Calculated properties

crystal  space group  case  method  remark  net magnetic moment [μB/atom]
SnCoCuAg  F4̄3m  at 5 GPa  WC  doubtful  0.07